Calculated properties

zircon-type HfSiO4, Y substitutional on Hf paired with an Y substitutional on Hf (Y_Hf–Y_Hf), lowest formation energy configuration for each q by HSEsol (remark: the supercell may bias an open shell's anisotropy; not checked against measurements) => slope of defect formation energy vs. (001) biaxial tensile strain, charge state -1, Fermi level at VBM -372 meV/%, minimum ∂E_form/∂ε over orientations, uniaxial tension along [100] with lateral relaxation, charge state -1, Fermi level at E_v -187 meV/%, formation energy change per unit tensile strain under [100] uniaxial stress, highest value over orientations, q = -1, E_F at the valence band maximum -163 meV/%
θ-Al2O3 (C2/m, no. 12), Mg substitutional on Al paired with a F substitutional on O (Mg_Al–F_O), lowest formation energy configuration for each q by hybrid DFT (HSE06) (remark: the supercell may bias an open shell's anisotropy; not checked against measurements) => slope of defect formation energy vs. (001) biaxial tensile strain, charge state +1, Fermi level at VBM -139 meV/%, strain derivative of the defect formation energy under uniaxial tension along [100], charge state +1, Fermi level at the VBM -24 meV/%
MgO, Ti substitutional on Mg paired with a F substitutional on O (Ti_Mg–F_O), lowest formation energy configuration for each q by DD-r2SCAN (remark: the supercell may bias an open shell's anisotropy; a doubtful electronic state; not checked against measurements) => lower bound over defect orientations of the formation energy change per unit tensile biaxial strain in the (001) plane, defect charge 0 -144 meV/%, biaxial strain coefficient of the defect formation energy ((001) plane, tensile positive), highest value over all orientations, charge state 0 -96 meV/%, lowest slope of formation energy vs. tensile strain among defect orientations, uniaxial stress along [110], charge 0 -67 meV/%, maximum ∂E_form/∂ε over orientations, uniaxial tension along [110] with lateral relaxation, charge state 0 -45 meV/%
alpha-quartz SiO2 (P3221, no. 154), Mg substitutional on Si paired with a Ge substitutional on Si (Mg_Si–Ge_Si), lowest formation energy configuration for each q by hybrid DFT (HSE06) (remark: the supercell may bias an open shell's anisotropy; not checked against measurements) => slope of defect formation energy vs. (001) biaxial tensile strain, charge state -1, Fermi level at VBM -81 meV/%, minimum ∂E_form/∂ε over orientations, uniaxial tension along [100] with lateral relaxation, charge state -1, Fermi level at E_v -57 meV/%, formation energy change per unit tensile strain under [100] uniaxial stress, highest value over orientations, q = -1, E_F at the valence band maximum -3 meV/%
monoclinic Ga2O3, Hf substitutional on Ga paired with a Ca substitutional on Ga (Hf_Ga–Ca_Ga), lowest formation energy configuration for each q by hybrid DFT (HSE06) (remark: the supercell may bias an open shell's anisotropy; not checked against measurements) => slope of defect formation energy vs. (001) biaxial tensile strain, charge state +1, Fermi level at VBM -349 meV/%, strain derivative of the defect formation energy under uniaxial tension along [100], charge state +1, Fermi level at the VBM -75 meV/%
bixbyite In2O3 (Ia-3), N on O's site next to Zn on In's site, in its lowest form at each charge by DFT (r2SCAN) (remark: the supercell may bias an open shell's anisotropy; not checked against measurements) => min. slope of formation energy vs. (001) biaxial tensile strain across orientational variants of the defect, q = +2, E_F = VBM -86 meV/%, maximum dE_f/dε over defect orientations for biaxial tensile strain in the (001) plane, q = +2, E_F at the VBM 18 meV/%, minimum ∂E_form/∂ε over orientations, uniaxial tension along [110] with lateral relaxation, charge state +2, Fermi level at E_v -44 meV/%, formation energy change per unit tensile strain under [110] uniaxial stress, highest value over orientations, q = +2, E_F at the valence band maximum 35 meV/%
monoclinic HfO2 (P21/c, no. 14), interstitial H paired with a Sc substitutional on Hf (H_i–Sc_Hf), lowest formation energy configuration for each q by DD-r2SCAN (remark: the supercell may bias an open shell's anisotropy; not checked against measurements) => slope of defect formation energy vs. (001) biaxial tensile strain, charge state +1, Fermi level at VBM -67 meV/%, strain derivative of the defect formation energy under uniaxial tension along [100], charge state +1, Fermi level at the VBM -7 meV/%
HfZrO4 (Pc), Ga on Hf's site next to Ta on Hf's site, an ordered alloy, in its lowest form at each charge by hybrid DFT (HSE06) (remark: the supercell may bias an open shell's anisotropy; not checked against measurements) => slope of defect formation energy vs. (001) biaxial tensile strain, charge state -1, Fermi level at VBM 32 meV/%, strain derivative of the defect formation energy under uniaxial tension along [100], charge state -1, Fermi level at the VBM 9 meV/%
monoclinic ZrO2 (P21/c, no. 14), Sc substitutional on Zr paired with a Cl substitutional on O (Sc_Zr–Cl_O), lowest formation energy configuration for each q by DFT (r2SCAN) (remark: the supercell may bias an open shell's anisotropy; unreliable, as a carrier is only weakly bound; not checked against measurements) => slope of defect formation energy vs. (001) biaxial tensile strain, charge state -1, Fermi level at VBM -218 meV/%, strain derivative of the defect formation energy under uniaxial tension along [100], charge state -1, Fermi level at the VBM -60 meV/%
hexagonal GeO2, Y substitutional on Ge paired with a N substitutional on O (Y_Ge–N_O), lowest formation energy configuration for each q by DFT (r2SCAN) (remark: the pair may not be bound; the supercell may bias an open shell's anisotropy; not checked against measurements) => slope of defect formation energy vs. (001) biaxial tensile strain, charge state -1, Fermi level at VBM -84 meV/%, minimum ∂E_form/∂ε over orientations, uniaxial tension along [100] with lateral relaxation, charge state -1, Fermi level at E_v -57 meV/%, formation energy change per unit tensile strain under [100] uniaxial stress, highest value over orientations, q = -1, E_F at the valence band maximum 18 meV/%